LDA gives cubic PdIn$_{2}$ in Fm-3m, #225 an electronic density of states near the Fermi level (within about 0.2 eV) of 0.385 states/eV per atom and an average band velocity magnitude at E$_{F}$ of 11.34 10⁵ m/s.

PBEsol predicts that a (110)-oriented tetragonal MnAlSi surface in I4mm, #107 (10.6 Å film) has a max. atomic spin moment m$_{s}$ of 1.884 Bohr magnetons.

PET-OMat-S (machine-learned potential) gives Fe2Pt5Ni3 in P4/mmm a bulk modulus of 158 GPa.

r²SCAN predicts that a (100)-oriented tetragonal Sc$_{5}$GaTe$_{4}$ surface in I4/m, #87 (9.1 Å film) has a mean nearest-neighbour distance of 2.769 Å, a z$_{max}$ − z$_{min}$ of the slab's atomic positions of 8.722 Å and a minimum atomic pair distance r$_{min}$ of 2.679 Å.

SevenNet-l3i5 (machine-learned potential) gives O substituting for F (4-fold site) in Na2ScAgF6 in R3 (1 in 24) a substitution energy of 3.3 eV.

PBEsol predicts that a (10-11)-oriented rhombohedral Zr$_{6}$Fe$_{7}$ surface in R-3m, #166 (4.2 Å film) has a WF of 3.5 eV.

r²SCAN gives a (101)-oriented tetragonal Fe$_{4}$CoGa surface in P4/mmm, #123 (10.8 Å film) a mean nearest-neighbour distance of 2.444 Å, a z$_{max}$ − z$_{min}$ of the slab's atomic positions of 9.987 Å and a minimum atomic pair distance r$_{min}$ of 2.379 Å.

HSE06 predicts that N substituting for O in La5Si3O in Fmmm (1 in 4) (remark: doubtful: the cells may differ in a second way, such as a distortion that only some of them made, so their differences needn't come from the stated change) has an electronic density of states near the Fermi level (within about 0.4 eV) of 0.594 states/eV per atom.

rev-vdW-DF2 gives orthorhombic diphosphorus trisulfide in Pnma, #62 a calculated E$_{gap}$ of 0.8 eV.

HSE06 predicts that a (010)-oriented monoclinic iridium monosilicide surface in P2$_{1}$/c, #14 (6.8 Å film) has an electronic density of states near the Fermi level (within about 0.2 eV) of 0.203 states/eV per atom.

PBEsol gives a (001)-oriented epsilon-iron monosilicide surface (6.6 Å film) a max. atomic spin moment m$_{s}$ of 1.568 Bohr magnetons.

HSE03 gives a (110) surface slab of MnBiO$_{4}$ (about 8 Å thick (on the ordered crystal's own axes), with Se for the outermost O) a magnetization M of 0.6 Bohr magnetons per atom.